Ag<sub>2</sub>ZnZr<sub>2</sub>F<sub>14</sub> (100) in C2/m, AgF<sub>3</sub> termination above Zr; r2SCAN; empty surface states below conduction bottom 0.33 eV; tensile surface stress averaged over directions 0.0 N/m
Si2ON2 in Cmc21, Cu on Si's site; r²SCAN with HSE06 band edges; emission width at 300 K (electron capture at charge -1) 0.63 eV
NiSi<sub>3</sub>P<sub>4</sub> (102) in I-42m, NiSi<sub>3</sub>P<sub>4</sub> termination above NiSi<sub>3</sub>P<sub>4</sub>; r2SCAN; outer atoms move out from slab middle (Ni) -0.64 Å
Ag<sub>2</sub>Cu(NO<sub>3</sub>)<sub>4</sub> (011) in P-1, 2 O termination above O, from the bulk band edges; HSE06; ionization energy 7.7 eV
ScAu<sub>3</sub> (010) in Pmmn, half a plane of ScAu termination above 2 Au; r2SCAN; tensile surface stress averaged over directions 1.1 N/m
PbTiO3 in C2/c, Cl on O's site, site 8f at 0.14 0.22 0.85; r²SCAN with HSE06 band edges; unpaired electrons (charge +1) 0.00; unpaired electrons (charge 0) 1; unpaired electrons (charge -1) 0.00
CZTSe in I-42m, aluminum substituting for zinc (Al<sub>Zn</sub>); r²SCAN with HSE06 band edges; transition level above valence band (+1/0) 0.60 eV; transition level below conduction band (+1/0) 0.01 eV
ordered Mg<sub>0.25</sub>Cd<sub>0.5</sub>Zn<sub>0.25</sub>O in Imma, oxygen vacancy (V<sub>O</sub>), site 8i at 0.23 0.25 0.49; HSE06 (remark: further charges may be stable); transition level above valence band (+2/+1) 1.67 eV; transition level below conduction band (+2/+1) 0.25 eV; transition level above valence band (+1/0) 1.75 eV; transition level below conduction band (+1/0) 0.17 eV